cubic Fe2Al3Sn in Fd-3m, cubic by SevenNet-l3i5 (machine-learned potential) => lowest optical phonon at the zone centre (negative if imaginary) -25.10 cm⁻¹
tetragonal NbAgSi2 in P4/nmm, tetragonal by HSE03+SOC => lowest optical phonon at the zone centre (negative if imaginary) 11.89 cm⁻¹